First-principles data

r2SCAN ΔSCF with a full core hole gives the HO–Si–O–Si–CN dimer under −1% strain a N 1s BE shift of -0.91 eV, a ΔBE(Si 2p, left atom) of 1.33 eV and a Si 2p CLS (right atom) of 1.53 eV.

Quantum ESPRESSO (PBE, equivalent core) predicts that the +0.5%-strained surface with Br-Si-O-Si-CN dimer units has a N 1s BE shift of -1.50 eV, a ΔBE(Si 2p, left atom) of 1.48 eV and a Si 2p CLS (right atom) of 1.54 eV.

Quantum ESPRESSO (PBE, equivalent core) predicts that the dimer with O bridging H<sub>3</sub>C–Si (left) and Si(NH)–F (right) has a N 1s BE shift of -0.92 eV and a Si 2p CLS (right atom) of 2.22 eV.

VASP (PBE, half hole) gives the BrSi–Si(NH<sub>2</sub>) dimer structure (ε = −1%) a N 1s BE shift of -0.39 eV.